crystal & symmetry & case & functional & remark & result \\
\hline
H-Si(111) surface with each top Si atom singly terminated & - & etch step (*Si)GeI3 + H2O(g) → *SiH + GeI3(OH)(g) (H2O breaking the last Ge-Si back bond), 1.15 nm² cell & r²SCAN+rVV10 & a structure isn't fully relaxed; so low a frequency is only rough & lower bound on the imaginary frequency of the transition state 153 cm⁻¹ \\
diamond (C) & - & substitutional zirconium atom, in its lowest form at each charge & r2SCAN & - & acceptor ionization energy (0/-) 4.21 eV; pressure coefficient of ε(0/-1) − E$_{V}$ 3 meV/GPa; rate of change with pressure of E$_{C}$ − E$_{T}$ for the (0/-1) level 2 meV/GPa \\
H interstitial near Si$_{3}$N$_{4}$ on both polar faces of Al$_{0.25}$Ga$_{0.75}$N & - & 2.0 Å into the amorphous Si3N4 from interface 2, the N face, (000-1), of Al0.25Ga0.75N against Si3N4, bonded to 1 N at charge +1, bonded to 1 N at charge -1 & HSE06 & one site in one model; shallow levels aren't counted; includes a wider rearrangement of the stack; the defect moves or rebonds away from this site; the H stays a proton, with its electrons on the stack's own atoms & thermodynamically stable charge state for E$_{F}$ at the Al$_{0.25}$Ga$_{0.75}$N valence band maximum 1 e; equilibrium charge state with E$_{F}$ at the conduction band edge of Al$_{0.25}$Ga$_{0.75}$N -1 e \\
wurtzite AlN & P63mc & Zr on Al's site next to a vacancy of Al, charge -2, atom: Zr with 5 N at 1.93 to 2.48 Å, part of the defect & r²SCAN ΔSCF & such values missed their lab check, which had only other elements & Zr 3d binding energy minus that of zirconium substituting for aluminum in charge state +1 -1.81 eV; initial-state contribution to the Zr 3d core-level shift relative to substitutional Zr on the Al site in charge state +1 -1.74 eV; core-hole screening contribution to the Zr 3d binding-energy shift with respect to substitutional Zr_Al with charge +1 -0.07 eV \\
a free-standing (111) film of 6 cation layers cut from polar orthorhombic (Pca21) HfO2 & - & polar axis c, with 1 × (OH⁻ added on the positive face and H⁺ added on the negative face), doped with 1 Si for Hf per 45 Å² cell, dopants in the outermost cation layer at the polarization's negative face & r²SCAN+rVV10 & not checked against measurements; includes a lasting rearrangement of the host & ΔE$_{sol}$ (reactant α-cristobalite, product m-HfO$_{2}$) 0.862 eV per Si \\
a shorted capacitor of wurtzite Al0.67Sc0.33N (0001) between Ti-ended TiN(111) electrodes & - & 8 cation planes thick, ordered alloy with zigzag chains of the rarer cation, rock-salt TiN strained to fit the film, abrupt single-domain model, with 1 N removed and 1 O added for each outermost cation at its top interface, polarized toward the top interface & LDA on r²SCAN+rVV10 geometries & not checked against measurements; the electrode is strained by up to 5.6%; a band edge is near the Fermi level in r2SCAN+rVV10, so carriers may spill into the film & internal electric field along the film normal (positive along the polarization) -2.3 MV/cm \\
bare Al(111) substrate & - & ordered monolayer of the phosphonic acid C2H7O3P (R-PO(OH)2 → RPO3H* + ½ H2, R = ethyl), 4.15 molecules per nm², 2 per cell & rev-vdW-DF2 & - & average number of bonds anchoring the adsorbate to the surface 2 per molecule; mean bond length between adsorbate O and surface Al 1.94 angstrom \\
GaN & - & interstitial beryllium adjacent to a substitutional iron impurity at the gallium site, charge +1, spin 2, about Cs symmetry, nucleus: Fe with 4 N at 1.93 to 2.19 Å and 1 Be at 2.24 Å, part of the defect and with the most spin & r²SCAN on HSE06 geometries & - & integrated spin magnetization in the atom's Voronoi volume 3.483 electrons \\